Computed values

[r2SCAN] Nb5CrSe8(001) [Pm, No. 6]: surface energy = 0.4 J/m2
[r2SCAN] Ga2La6Ge [P-62m, No. 189]: calculated band gap = 0.0 eV
[HSE06] Ce2SrO4 [P6_3/mmc, No. 194]: calculated least direct gap = 2.15 eV, calculated band gap with spin-orbit coupling = 2.11 eV
[r2SCAN+U] Ti23MnO48 [Cm, No. 8], element: O: energy of a vacancy of O in a face = 1.59 eV
[r2SCAN] Al7ZnAg8O16 [R-3m, No. 166]: density = 6.40 g/cm³, energy above competing phases = 20 meV/atom, cohesive energy = 4.97 eV/atom, states at Fermi level = 0.13 per eV per atom
[r2SCAN] K2La(NO3)5·2H2O [Fdd2, No. 43]: net magnetic moment = 0.0 μB/atom
[r2SCAN] ZnCu2Ir(010) [Cmcm, No. 63]: work function = 4.9 eV
[HSE06] AlLaCaSiN4 [P2_1, No. 4]: volume = 14 Å³/atom
[r2SCAN+rVV10] AcPb2IBrF5 [C2, No. 5]: density = 7.86 g/cm³, cohesive energy = 4.62 eV/atom
[r2SCAN+rVV10] AlCuI4 [I-4, No. 82]: shear modulus = 10 GPa, Young's modulus = 24 GPa
[r2SCAN] Ga16Y7Sb [Amm2, No. 38]: volume = 21 Å³/atom
[r2SCAN] Ga4As3P [P-43m]: density = 5.02 g/cm³, energy above competing phases = 5 meV/atom, cohesive energy = 3.38 eV/atom
[PBEsol] Zn8B12O25 [P-43m, No. 215]: calculated band gap = 3.6 eV
[r2SCAN] Pt3IrSi2(11-22) [P-62m, No. 189]: surface energy = 1.5 J/m2
[r2SCAN] Co4Mn2TiSb3 [I-4m2, No. 119]: volume = 15 Å³/atom
[PBEsol] La4CuGaAs2F2 [P63/mmc]: shear modulus = 34 GPa, Young's modulus = 89 GPa